DFT results

formula  symmetry  case  theory  result  experiment
Cr₈Co₃NiS₁₆  Pmm2  -  r²SCAN  mean atomic volume 17.3 Å³ per atom  -
Ru₃Si  P4/mmm  -  r²SCAN  C*ab 8  -
Mn₄MgO₈  P1̄  -  r2SCAN+U  mean-field estimate of the ordering temperature 187 K  -
Fe₂Ca₃O₅Br₂  I4/mmm  -  r2SCAN with spin–orbit coupling  local orbital moment on Fe for spin quantisation along the c axis 0.016 Bohr magnetons; orbital magnetic moment of iron with spins along [110] 0.017 Bohr magnetons  -
rock-salt neptunium mononitride  -  -  r²SCAN  site-projected magnetic moment of Np 3.18 Bohr magnetons; site-projected magnetic moment of N -0.18 Bohr magnetons  ordered moment 1.4 μB (for Np)
Al₂Cu₂Te₃Se  C2  -  r2SCAN+rVV10  √⟨u²⟩ per Cartesian component for Cu at 0 K 0.052 angstrom; √⟨u²⟩ per Cartesian component for Al at 0 K 0.053 angstrom; √⟨u²⟩ per Cartesian component for Te at 0 K 0.039 angstrom; √⟨u²⟩ per Cartesian component for Se at 0 K 0.043 angstrom  -
Ga₂IrRhBa  I4̄m2  -  r²SCAN  principal EFG component Vzz at the Ir site 24.5 ×10²¹ V/m²; EFG asymmetry parameter η at the Ir site 0.00; absolute value of the nuclear quadrupole coupling constant of iridium 483 MHz; highest-frequency Ir NQR line 241 MHz  -
ZnIn2Te3S  P1  -  r2SCAN+rVV10 and r2SCAN  hole effective mass including the polaron correction 0.52 m_e  -
VPd6Al  P4/mmm  -  r2SCAN with spin–orbit coupling  local orbital moment on V for spin quantisation along the c axis 0.009 Bohr magnetons; m_orb(V) for M ∥ a 0.009 Bohr magnetons  -
BaIr6Ga12  R-3m  -  r²SCAN  absolute value of the nuclear quadrupole coupling constant of iridium 185 MHz; highest-frequency Ir NQR line 103 MHz  -
Fe₀.₅Ga₀.₅N  F4̄3m  random mixed crystal  r²SCAN  mean absolute spin magnetic moment within N atomic spheres 0.08 Bohr magnetons  -
Cu₃GeO₁₀P₂  P2₁/m  evaluated at temperature T = 300 K  r²SCAN  lattice thermal conductivity 2.8 W/(m K); lattice thermal conductivity without isotope scattering 2.8 W/(m K); polycrystalline lattice thermal conductivity (100 nm grain size) 2.3 W/(m K); thermal diffusivity due to phonons 1.1 mm²/s; heat-capacity-weighted anharmonic phonon linewidth as a percentage of frequency 2.2  -
Co5Si3  P63/mcm  -  r²SCAN  lowest plasmon excitation energy 20.32 eV; bandwidth of hyperbolic dispersion 0.00 eV  -
Al₂Ge₂O₇  C2/c  O interstitial (Oᵢ)  r2SCAN with HSE06 band edges  no. of unpaired e⁻ (charge +2) 2  -
UPd₂K₂Te₄  C2/m  -  r2SCAN+rVV10  principal EFG component Vzz at the Pd site -6.68 ×10²¹ V/m²; EFG asymmetry parameter η at the Pd site 0.97  -
Ca2IrSi  R3m  -  r2SCAN+rVV10  principal EFG component Vzz at the Ir site 17.3 ×10²¹ V/m²; EFG asymmetry parameter η at the Ir site 0.00; absolute value of the nuclear quadrupole coupling constant of iridium 342 MHz; highest-frequency Ir NQR line 171 MHz  -